Simulation summary

the transition state of the gas-phase protolysis IrCp(CO)2 + HI → IrI(CO)2 + CpH (singlet path) was studied in ωB97X-D3(BJ), where its Ir-C distance (breaking bond) equals 2.25 Å, its Ir-C Mayer bond order (breaking bond) equals 1.78, its H-I distance (breaking bond) equals 2.08 Å, its H-I Mayer bond order (breaking bond) equals 0.46, its Ir-I distance (forming bond) equals 3.67 Å and its Ir-I Mayer bond order (forming bond) equals 0.14.
the exchange reaction Ir(CH2CHCH2)(CO)3(g) + AlCl3(g) → IrCl(CO)3(g) + Al(CH2CHCH2)Cl2(g) was studied in ωB97X-D3(BJ), where its Ir-C distance (reacting bond in the first reactant) equals 2.13 Å, its Ir-C Mayer bond order (reacting bond in the first reactant) equals 1.79, its Hirshfeld charge on the Ir in the first reactant equals 0.07 e, its Al-Cl distance (reacting bond in the second reactant) equals 2.07 Å, its Al-Cl Mayer bond order (reacting bond in the second reactant) equals 1.27 and its Hirshfeld charge on the Al in the second reactant equals 0.54 e.
Within ωB97X-D3(BJ), the transition state of the gas-phase ligand exchange Ir(CH2CHCH2)(CO)3 + BH3 → IrH(CO)3 + BH2CH2CHCH2 (singlet path) is found to have a Ir-C distance (breaking bond) of 2.16 Å, a Ir-C Mayer bond order (breaking bond) of 0.78, a B-H distance (breaking bond) of 1.22 Å, a B-H Mayer bond order (breaking bond) of 0.94, a Ir-H distance (forming bond) of 2.33 Å and a Ir-H Mayer bond order (forming bond) of 0.00.
Within ωB97X-D3(BJ), gaseous Ir(CO)(NH3)⁻ (singlet, anion of: ammine(carbonyl)iridium) is found to have a Ir-C distance of 1.768 Å, a Ir-N distance of 2.147 Å and a C-Ir-N angle of 180 degrees.
the reactant complex of the gas-phase ligand exchange Ir(C2H4)2Cp + AlCl3 → Ir(C2H4)2Cl + AlCpCl2 (singlet) was studied in ωB97X-D3(BJ), where its Ir-C distance (bond that the reaction breaks) equals 2.20 Å, its Ir-C Mayer bond order (bond that the reaction breaks) equals 2.15, its Al-Cl distance (bond that the reaction breaks) equals 2.16 Å, its Al-Cl Mayer bond order (bond that the reaction breaks) equals 1.03, its Ir-Cl distance (bond that the reaction forms) equals 3.76 Å and its Ir-Cl Mayer bond order (bond that the reaction forms) equals 0.02.
Within ωB97X-D3(BJ), the protonolysis reaction Ir(CH2CHCH2)(CO)3(g) + HCl(g) → IrCl(CO)3(g) + CH3CHCH2(g) is found to have a Ir-C distance (reacting bond in the first reactant) of 2.13 Å, a Ir-C Mayer bond order (reacting bond in the first reactant) of 1.79, a Hirshfeld charge on the Ir in the first reactant of 0.07 e, a H-Cl distance (reacting bond in the second reactant) of 1.28 Å and a H-Cl Mayer bond order (reacting bond in the second reactant) of 0.99.
gaseous Ir(CO)2 (name: dicarbonyliridium) was studied in ωB97X-D3(BJ), where its Ir-C distance (center to ligand) equals 1.927 Å and its C-Ir-C angle equals 180 degrees.
Within ωB97X-D3(BJ), an intermediate of the gas-phase ligand exchange Ir(MeCp)(cod) + AlH3 → IrH(cod) + AlH2(MeCp) (singlet, with both the old and the new bonds; cod: 1,5-cyclooctadiene) is found to have a Ir-C distance (bond that the reaction breaks) of 2.26 Å, a Ir-C Mayer bond order (bond that the reaction breaks) of 1.03, a Al-H distance (bond that the reaction breaks) of 1.85 Å, a Al-H Mayer bond order (bond that the reaction breaks) of 0.36, a Ir-H distance (bond that the reaction forms) of 1.68 Å and a Ir-H Mayer bond order (bond that the reaction forms) of 0.58.